Calculated properties

The reaction AsHC(CH3)3* → AsH* + H* + CH2C(CH3)2(g) (β-hydride elimination; the group's β H atom goes to a surface Ga atom that is two bonds from its site) at a threefold atom at the trench's edge and the dimer atom that it bears (Ga-AsHC(CH3)3 and As-H) on otherwise clean GaAs(001)-β2(2×4) (2.55 nm² cell) was studied in transition-state theory on RPBE//r2SCAN+rVV10 (remark: not checked against measurements; a lower path may exist; the reference surface relaxed to a lower form), where its log10[k(400 °C)/s⁻¹] equals -5.0, its log10[k(550 °C)/s⁻¹] equals -1.6 and its log10[k(700 °C)/s⁻¹] equals 0.7.
Within PBEsol, a lone Co adatom on the Zn-alloyed Cu(100) surface, with Zn in 25% of top-layer sites (remark: not checked against measurements; the added element's arrangement is assumed) is found to have a hopping barrier along the easiest diffusion direction of 0.823 eV and a surface exchange barrier of 0.691 eV.
Within binary-encounter-Bethe (BEB) theory on G0W0 levels//ωB97X-D3(BJ), gaseous SnH2(OMe) (name: dihydrido(methoxo)tin) (remark: not checked against measurements) is found to have an electron impact energy at maximum σ_ion of 68 eV.
adsorbed CH3C(C)(CH2)NH2 on Pt(111) was studied in rev-vdW-DF2, where its net QTAIM charge on the adsorbate equals 0.03 e, its adsorption-induced work function shift Δφ for a surface area of 1.29 nm² per adsorbate equals -1.22 eV and its highest-frequency harmonic mode of the adsorbate equals 3396 cm⁻¹.
Within r²SCAN, hexagonal Zr in P6_3/mmc (under (0001)[2-1-10] shear, all other stress components relaxed) is found to have a small-strain shear modulus of 34 GPa.
an extra Au atom in amorphous Ni55W45 (relaxed from the largest voids, mean over sites) was studied in r²SCAN (remark: not checked against measurements; a learned potential made the glass; other atoms move most in some hops), where its saddle-point solution energy of the lowest-barrier hop vs. bulk Au equals 3.00 eV.
Within binary-encounter-Bethe (BEB) theory on G0W0 levels//ωB97X-D3(BJ), gaseous Zn(NHMe)2 (name: bis(methylamido)zinc) (remark: not checked against measurements) is found to have a σ_ion (total, electron impact, 10 eV) of 0.498 Å², a σ_ion (total, electron impact, 12 eV) of 1.15 Å², a σ_ion (total, electron impact, 15 eV) of 2.50 Å², a σ_ion (total, electron impact, 20 eV) of 5.36 Å², a σ_ion (total, electron impact, 30 eV) of 9.57 Å² and a σ_ion (total, electron impact, 50 eV) of 13.3 Å².
Within r²SCAN, a free-standing (100) slab, 1.03 nm thick, of tetragonal Ta2Si in I4/mcm (10-atomic-layer slab, Si termination on both surfaces, 300 K, current ∥ [010]) (remark: not checked against measurements) is found to have a ballistic conductance per unit width at E − EF = -0.2 eV of 4.89 G₀/nm, a ballistic conductance per unit width at E − EF = -0.1 eV of 4.33 G₀/nm, a ballistic conductance per unit width at E − EF = +0.1 eV of 4.12 G₀/nm and a ballistic conductance per unit width at E − EF = +0.2 eV of 5.39 G₀/nm.
Within RPBE//r2SCAN+rVV10, the surface formed by adsorbing HCl on bare rutile GeO2(110) at an areal density of 3.7 nm⁻² (1.07 nm² surface cell) (remark: sensitive to the slab's thickness) is found to have a change in vacuum level on surface modification, aligned to the potential in the slab interior of -0.17 eV.
the transition structure for formation of SiClF3 and BCl2F via gas-phase ligand exchange of SiF4 with BCl3 (on the S = 0 spin surface) was studied in ωB97X-D3(BJ), where its incipient B–F bond distance equals 1.56 Å and its BO_Mayer(B–F) of the forming bond equals 0.64.
the homogeneous gas reaction TaI5 + GeH3 → TaI4 + GeH3I (abstraction route) was studied in PBE0-D3(BJ)//ωB97X-D3(BJ) (remark: the same calculation in ωB97M-V missed its lab check on transition metals' reaction enthalpies; strong spin-orbit coupling is left out), where its ΔrH(298 K) equals -102.7 kJ mol⁻¹.
CH3CH2OH(ads) → CH3CH2O(ads) + H(ads) on Ru(0001) at a C2H5 precoverage of 4.9 nm⁻² (surface cell area 1.02 nm²) was studied in harmonic transition-state theory on r2SCAN+rVV10//rev-vdW-DF2 (remark: the same calculation in rev-vdW-DF2 missed its lab check on clean surfaces' barriers; the layer has a lower arrangement that the search missed; the layer rearranges into a lower form than its reference; the search may have missed a lower arrangement of the layer), where its log10 of the forward rate constant in s⁻¹ at 200 °C equals 9.5, its log10 of the forward rate constant in s⁻¹ at 300 °C equals 10.0, its log10 of the forward rate constant in s⁻¹ at 400 °C equals 10.5 and its 300 °C reverse rate constant per site at unit coverages, log10(k/s⁻¹) equals 4.9.